1. C-for-Ge substitution at site 3 in plane 1 of the a-Ti$_{0.50}$(Si,Ge)0.50-on-Si$_{0.5}$Ge$_{0.5}$ contact (coordination 3 Ti + 1 Ge + 1 Si, sample 13): HSE06 with spin–orbit coupling segregation energy E$_{seg}$ from the bulk -0.17 eV, electron Schottky barrier shift Δφ$_{Bn}$ 0.196 eV
2. Se substituting for Si on the film side of the interface between Si and amorphous Ti$_{0.50}$Si$_{0.50}$ (sample 8, site 13, coordinated by 6 Ti and 1 Si): a tunnelling model on HSE06 with spin–orbit coupling log10 of the specific contact resistance in Ω cm² -8.95
3. Σ13(320) grain boundary in Ir with substitutional Cl at the loose site: r2SCAN (our DFT code, on a learned potential's structure, coarse mesh) segregation energy normalised per defect -3.37 eV
4. a Σ27(552) grain boundary in Mo with S in hole 1: r2SCAN (CP2K, on a learned potential's structure, mesh ang: 28, transmission mesh ang: 130) grain boundary specific resistivity 0.842 fΩ m²